[r²SCAN+D3(BJ)] Cu2AuIn [F-43m, No. 216]: mean atomic volume = 15.3 Å³ per atom
[GGA-PBEsol] CoAgGe2 [Pmn21, No. 31]: E_f = 0.02 eV per atom